Simulation summary

When the reaction RuCpEt(CO)2 → Ru(C5H5)(CO)2* + Et* (RuCpEt(CO)2 = dicarbonyl(cyclopentadienyl)(ethyl)ruthenium) on bare (110) face of molybdenum (lateral cell area: 1.12 nm²) is calculated with rev-vdW-DF2//r2SCAN+rVV10 (remark: r2SCAN+rVV10 missed its lab check on barriers), the activation barrier (from the adsorbed state) is 0.52 eV and the transition-state energy (relative to the separated reactants) is -3.35 eV.

We ran HSE06 on r2SCAN geometries on an O atom (bonded to 1 In, 1 Ga and 1 Zn; 3.12 Å from the defect) at an O vacancy holding one H (charge +1; as H on metal; the missing O was bonded to 3 In and 1 Zn; nearest metals In at 2.1 Å, In at 2.3 Å, Zn at 2.3 Å, In at 2.4 Å and Zn at 3.2 Å) in a-InGaZnO (In:Ga:Zn = 4:2:3) (remark: such values missed their lab check; a learned potential made the glass) and found that its quadrupole coupling C_Q of ¹⁷O is 5.66 MHz.

We ran DD-r2SCAN on a Tc$_{\mathrm{i}}$ center in elemental silicon (Si) (total spin moment of 1 μB in the 0 charge state and 2 μB in the -1 charge state) (remark: such values missed their lab check) and found that its vertical emission energy if radiative (electron capture at charge 0) is 0.25 eV, its vertical photoionization energy (electron release from charge -1) is 0.29 eV, its vertical emission energy if radiative (hole capture at charge -1) is 0.86 eV and its vertical photoionization energy (hole release from charge 0) is 0.89 eV.

When anion dissociation (BF$_{2}$I⁻ → BF$_{2}$ + I⁻, gas phase) is calculated with ωB97M-V//ωB97X-D3(BJ) (remark: not checked against measurements), the dissociation energy at 0 K is 0.84 eV.